DFT results

clean Ru(0001) surface, reaction [C11H19O2]* + Ru(EtCp)2 → EtCp* + [C11H19O2]Ru(EtCp)* (Ru(EtCp)2 = bis(ethylcyclopentadienyl)ruthenium) at a full inhibitor layer of 2,2,6,6-tetramethyl-3,5-heptanedione (enol) (bound by Hthd → C11H19O2* + ½ H2; 1.9 per nm²), 1.57 nm² surface unit cell, gas-phase pressure of 10 Pa by transition-state theory on r²SCAN+rVV10 (remark: not checked against measurements; from a constrained structure, not a true saddle; with estimated vibrations) => log10 of the prefactor of the reaction from the adsorbed state in s⁻¹ at 250 °C 12.8, log10[k(250 °C)/s⁻¹] for the adsorbed precursor state reacting -46.6
(100) surface of antipolar orthorhombic (Pbca) HfO2, long axis a, with water at a chemical potential of -1.5 eV from a free molecule's energy at 0 K, lowest termination found by r²SCAN+rVV10 (remark: not checked against measurements) => water coverage 7.6 H2O per nm²
bare Cu(111), reaction hexyne → C6H9* + H* (by C-H scission; hexyne = 3-hexyne), 0.88 nm² cell, gas at 10 Pa by transition-state theory on r²SCAN+rVV10 (remark: this method missed its lab check on sticking probabilities; assumes that the H is carried off) => log₁₀ of the net reaction rate per surface site (s⁻¹) at 150 °C, side reactions ignored 1.2, log₁₀ of the net reaction rate per surface site (s⁻¹) at 250 °C, side reactions ignored 3.5, log₁₀ of the net reaction rate per surface site (s⁻¹) at 350 °C, side reactions ignored 4.3, log₁₀ of the net reaction rate per surface site (s⁻¹) at 450 °C, side reactions ignored 4.3
RhCl(PF3)2 adsorbed on the Rh(111) surface precovered with 6.4 × 10^14 Cl atoms/cm², lateral cell area: 1.57 nm² by rev-vdW-DF2 (remark: this method missed its lab check on clean surfaces) => adsorption energy, with more negative values meaning stronger binding -1.91 eV
wurtzite AlN alloyed with In at 16.7% of the cation sites, zero external stress, random alloy modelled by one Al40In8N48 SQS, no domain walls by r2SCAN meta-GGA (remark: not checked against measurements) => elastic stiffness constant C11 363 GPa, elastic stiffness constant C12 132 GPa, elastic stiffness constant C13 103 GPa, elastic stiffness constant C33 359 GPa, elastic stiffness constant C44 105 GPa
fragmentation of adsorbed SiH3SiH2SiH2 into SiH3SiH2 and SiH2 adspecies on Si-terminated NiSi2(111) by RPBE//rev-vdW-DF2 => activation energy from the adsorbed reactant 0.66 eV
amorphous Si4O5N2, one CH4 molecule, at one cell's lowest site, centred 3.21 Å from the nearest atom of the undisturbed glass, closest contact H to O 2.49 Å by r²SCAN+rVV10 (remark: not checked against measurements; a learned potential made the glass) => E_sol (vs. free gas, < 0 if bound) -0.31 eV, ZPE term in the dissolution energy 0.05 eV
pristine RuAl (110) facet, surface Al atom (bonded to 6 Ru and Al, and to F of the adsorbate; 0.2 Å above the adsorbate-free surface's top heavy atom; one of 2 alike) beside intact adsorbed MoF6, surface coverage 1.00 nm⁻² by RPBE ΔSCF on r²SCAN+rVV10 geometries (remark: its lab check passed, but had no case like this; partly dissociated, with a bond stretched by over 18%; its calibration, in a metal, may not carry over; at best metastable, as a reacted form is lower) => Al 2p3/2 binding energy (referenced to the Fermi level, calibrated to one measured line) 72.41 eV
H2O2-induced Ti–N bond breaking without O–O dissociation at an oxidized titanium nitride surface in water (cluster model: Ti(OH)3-NH2), 3 additional explicit waters, etchant concentration 1 mol/L, via initial coordination of the entering group to the metal by r²SCAN-D4/SMD//B3LYP-D4 (remark: this method missed its lab check; includes the metal's uptake of water; the metal may hold too few waters) => Gibbs energy change ΔG for forming the prereaction complex from the separated reactants at 25 °C -15.1 kJ/mol, ΔG_TS1 relative to the sum of the isolated reactants (Ti–O bond making, T = 25 °C) -6.2 kJ/mol, relative Gibbs energy of intermediate 1 (bond intact, new group other than H2O on the metal center, 25 °C, separated reactants = 0) -15.1 kJ/mol, Gibbs free energy of the second transition state (H transfer) relative to the separated reactants at 25 °C 14.0 kJ/mol, Gibbs free energy of the second intermediate (bond intact, new non-water ligand on the metal) relative to the separated reactants at 25 °C -27.2 kJ/mol, free energy of the third transition state (Ti–O bond forming, hydrogen transfer) with respect to the isolated reactants at 25 °C -43.3 kJ/mol
α-quartz SiO2 [P3221], (Zr_Si–B_Si) defect complex, charge -1, atom: Zr with 4 O at 1.89 to 1.97 Å, part of the defect by PBEsol ΔSCF on r²SCAN geometries (remark: such values missed their lab check, which had only other elements) => Zr 3d core-level binding energy shift relative to substitutional Zr on the Si site in charge state 0 -1.18 eV
polar orthorhombic (Pca21) HfO2 with Al on 6.25% of the cation sites and compensating vacancies on 1.56% of the O sites, (111) film at 0% biaxial strain, one quasi-random Hf30Al2O63 cell, uniform polarization reversal with the polar and spacer layers swapping roles by DFT-LDA (remark: not checked against measurements) => energy of the polarization-reversed state with respect to the starting state, for a fixed dopant arrangement 26.5 meV per formula unit, half of the polarisation reversal 2P_s along the c-axis 47.0 μC/cm2
cyclic C(CH2CH3)CH2CH2CH2CH adsorbed on the Ir(111) surface by detailed balance with unit sticking on optB88-vdW//rev-vdW-DF2 (remark: the same calculation in rev-vdW-DF2 missed its lab check on binding energies) => lg(k_des/s⁻¹) at T = 200 °C 2.9, lg(k_des/s⁻¹) at T = 300 °C 5.7, lg(k_des/s⁻¹) at T = 400 °C 7.6